DFT results

| Formula | Space group | Method | Principal EFG component V$_{zz}$ at the Na site [×10²¹ V/m²] | Electric field gradient asymmetry η at the sodium nucleus | Modulus of the sodium nuclear quadrupole coupling e²Qq/h [MHz] | Highest NQR transition frequency for Na [MHz] |
|---|---|---|---|---|---|---|
| NaU2Se6 | Immm | r²SCAN+rVV10 | 0.15 | 0.94 | 0.368 | 0.209 |